[evGW0@r²SCAN] rhombohedral Ti3SeS5 (R3, No. 146), with the lattice vectors of Zr3SeS5: calculated electronic band gap = 1.48 eV
[GAM] Ca3NF3 (P21/m): average ε_∞ = 3.272, zero-frequency electronic refractive index (directional average) = 1.809
[HSE06] rhombohedral LiCa2AgI6 (R3, No. 146): calculated minimum direct energy gap = 4.210 eV
[PBEsol] ZrGeO4 (I41/a), at 10 GPa: G_H = 99.23 GPa, VRH-averaged elastic modulus E = 264.9 GPa, elastic modulus C11 = 459.1 GPa, elastic modulus C12 = 209.3 GPa, elastic modulus C13 = 171.0 GPa
[r2SCAN] rhombohedral NaGaIn2Br6 (R-3, No. 148): atomic volume = 31.0 Å³/atom
[PBEsol] trigonal Cu2TiF6 (P-31m, No. 162) (remark: doubtful: the cell is unstable against strain in DFT): elastic modulus C11 = 95.49 GPa, elastic modulus C12 = 83.32 GPa, elastic modulus C13 = 84.91 GPa, elastic modulus C33 = 122.9 GPa, elastic modulus C44 = -32.95 GPa
[mBEEF] La2Rh3Ni (R-3m): DOS within ~0.2 eV of E_F = 0.544 states/eV per atom
[HSE06] cubic MgScCu2 (Fm-3m, No. 225): bulk modulus B = 78 GPa
[Stillinger-Weber (force field)] monoclinic ordered Cd0.25Zn0.75S0.75Te0.25 (Cm, No. 8), +3% uniaxial deformation along [100] (remark: without LO-TO splitting): highest optical phonon frequency at Γ = 431 cm-1
[HSE06] cubic V6RhPd (Pm-3, No. 200): calculated electronic band gap = 0.00 eV
[OFR2] trigonal ZrW2Mo2C5 (P3m1, No. 156): atomic volume = 10.9 Å³/atom
[PET-MAD-S 1.6+D3(BJ) (machine-learned potential)] Ga8Sb3As5 (I-4m2): energy of mixing ΔE_mix (reference states: GaAs and GaSb, both in space group F-43m) = 26.70 meV atom⁻¹
[r2SCAN] monoclinic VH4O2BrCl (Cm, No. 8) (remark: not the ground state): magnetic moment per atom = 0.33 μB/atom
[PBEsol] orthorhombic ordered In0.5Al0.5Sb (C222, No. 21): DOS within ~0.2 eV of E_F = 0.375 states/eV per atom, avg. Fermi velocity v_F = 10.28 10⁵ m/s
[PBEsol] RbLiO (P4/nmm): G_H = 9.89 GPa, VRH-averaged elastic modulus E = 22.30 GPa, elastic modulus C11 = 74.41 GPa, elastic modulus C12 = 3.91 GPa, elastic modulus C13 = 2.76 GPa, elastic modulus C33 = 1.25 GPa
[r²SCAN+rVV10] C15 ZrCr2 (Fd-3m): DOS within ~0.4 eV of E_F = 0.764 states/eV per atom